According to r2SCAN+rVV10//rev-vdW-DF2, NBN adsorbed on Rh(211) (remark: the same calculation in rev-vdW-DF2 missed its lab check; the slab's lower magnetic state isn't used) has a formation energy w.r.t. NH3(g) + BH3(g) + H2(g) of -1.18 eV. According to RPBE//rev-vdW-DF2, the reaction Ru(MeCp)* → Ru(cyclo[C(CH2)CHCHCHCH])* + H* on Ru(0001) (remark: this method puts whole depositions too far uphill) has a ΔE_rxn (species adsorbed separately) of 0.47 eV. According to DFT-r2SCAN, the point defect B_Ga in hexagonal gallium nitride (lowest-energy structure taken separately for each charge) (remark: not checked against measurements) has a relaxation volume in charge state 0 of -13.2 Å^3, a slope of the defect formation energy versus biaxial strain in the (001) plane (tensile positive) for charge state 0 of 250 meV/% and a strain derivative of the defect formation energy under uniaxial tension along [100], charge state 0 of 85 meV/%. According to ωB97M-V//ωB97X-D3(BJ), gaseous VCp (name: (cyclopentadienyl)vanadium) (remark: not checked against measurements; a ground state's spin is unsure) has an adiabatic electron affinity (AEA) of 0.37 eV and a vertical detachment energy (VDE) of the anion of 0.33 eV. According to DFT-r2SCAN, the point defect Si_i in beta-silicon nitride (in the q = -2 charge state) (remark: such values missed their lab check) has a ΔEB(N 1s) w.r.t. perfect bulk (initial-state approx., 1 atom, 4.2 Å from defect center) of -1.23 eV. At the DFT-r2SCAN level, a Zn atom (neighbours O at 1.84, 1.86, 2.07 and 2.13 Å; nearest metal Zn at 3.13 Å; 2.41 Å from the defect) at interstitial H (charge +1; as a hydroxyl; nearest metals Zn at 2.4 Å, Zn at 2.5 Å, In at 2.7 Å, Ga at 3.5 Å and In at 3.6 Å) in InGaZnO4 in a low-density amorphous state at 5.24 g/cm³ (remark: such values missed their lab check; a learned potential made the glass) shows a nuclear quadrupole coupling constant C_Q of ⁶⁷Zn of -33.9 MHz and a quadrupolar asymmetry of 0.44. According to HSE06 ΔSCF on r2SCAN geometries, an O atom (of a hydroxyl; neighbours Ga at 1.85 Å (which has 4 O), In at 2.22 Å (6 O); H at 0.969 Å; 0.97 Å from the defect) at interstitial H (charge +1; as a hydroxyl; nearest metals Ga at 2.5 Å, In at 2.7 Å, Ga at 2.8 Å, In at 3.1 Å and Ga at 3.2 Å) in amorphous In-Ga-Zn oxide (In:Ga:Zn = 1:4:1) (remark: a learned potential made the glass; without the cell's charged background, about 0.2 eV higher per unit of positive charge) has an O 1s core-level binding energy shift relative to the O average in the defect-free film of 1.63 eV. At the optB88-vdW//PBE0-D3(BJ) level, the gas-phase reaction SiH3Cl → SiH2 + HCl (remark: not checked against measurements) shows an enthalpy change for the reaction at 298 K of 308.1 kJ mol⁻¹. According to r2SCAN+rVV10//rev-vdW-DF2, atomic I adsorbed on Si-terminated C54-TiSi2(111) precovered with 8.8 Br per nm² (1.36 nm² cell) (remark: the same calculation in rev-vdW-DF2 missed its lab check on clean surfaces; the surface itself rearranges; the layer has a lower arrangement that the search missed; the search may have missed a lower arrangement of the layer; may include a further rebuilding of the surface; the layer is metastable) has a surface binding energy of the adsorbate, Eb (negative if bound) of -1.68 eV and an E_ads − E_ads(clean surface), positive if weaker of 0.77 eV. At the r2SCAN+rVV10 on r2SCAN geometries level, an extra Cu atom in hydrogenated amorphous silicon nitride (SiN:H) with 20% H (charge +1, mean over cells) (remark: not checked against measurements; the glass is a bond-switching model; the guest binds to a flaw of the glass in some cells) shows an activation barrier for moving 10 Å from the ground-state site of 1.45 eV. At the LC-ωPBE-D3(BJ)/SMD//B3LYP-D4 level, Si–O bond cleavage in the silicon oxynitride cluster model Si(OSiH3)2(NH2)-OSiH3 by H3PO4 in aqueous solution (microsolvated by 3 extra waters, 1 mol/L etchant, associative route) (remark: this method missed its lab check; probably overstates the barrier, as another protonated group would leave first) shows an effective activation Gibbs energy at 25 °C (maximum rise above the lowest preceding minimum, reactants included) of 53.2 kJ mol⁻¹ and a log10(k_Eyring/s⁻¹) per bond at 25 °C with 1 mol/L etchant of 3.5. According to HSE06 on r2SCAN geometries, an O atom (bonded to 1 In and 3 Zn at 2.02 to 2.10 Å) in amorphous indium gallium zinc oxide with an atomic ratio of In:Ga:Zn = 1:3:2 (pristine, quenched model 4) (remark: such values missed their lab check; a learned potential made the glass) has a ¹⁷O NMR quadrupolar coupling parameter C_Q of -2.04 MHz. According to PBE0-D3(BJ)/SMD//B3LYP-D4, the aqueous cleavage of the Si-N bond of Si(OH)3-N(SiH3)2 (a cluster model of silicon nitride) by two HF (3 further explicit waters, etchant at 1 mol/L, its parts already together, an alternative to the lowest path found, associative path) (remark: this method missed its lab check; ωB97M-V's Si-N barriers are far below those from measured etch rates) has an effective activation Gibbs energy at 25 °C (maximum rise above the lowest preceding minimum, reactants included) of 74.2 kJ mol⁻¹. According to ωB97M-V//ωB97X-D3(BJ), O⁺ loss from the rearranged gas-phase SnOI⁺ ion to give SnI (remark: not checked against measurements) has a reaction energy for dissociation at 0 K of 9.53 eV. According to HSE06 ΔSCF on r2SCAN+rVV10 geometries, a surface O atom (bonded to Si, and to C of the adsorbate; 0.2 Å below the adsorbate-free surface's top heavy atom) beside reacted butanal (inserted into a surface Si-O bond) on SiO2 (amorphous, dried, strained and exposed Si, free OH: 1.4/nm²) (surface concentration Γ = 0.69 nm⁻²) (remark: its lab check passed, but had no case like this; one small patch, and a learned potential made the glass; the surface is metastable, as it has a lower form; other products may be lower) has an O 1s core ionization energy (relative to the vacuum level of the surface with no adsorbate, calibrated using one experimental peak) of 538.13 eV and a XPS chemical shift of O 1s from the substrate component of -0.03 eV. According to optB88-vdW//rev-vdW-DF2, the formation of MoNF2* and HF* from MoNF3* and H* on the (001) facet of β-Mo2N terminated by both molybdenum and nitrogen (remark: the same calculation in rev-vdW-DF2 missed its lab check) has an ETS − EIS, with the reactants adsorbed separately as the initial state of 2.31 eV.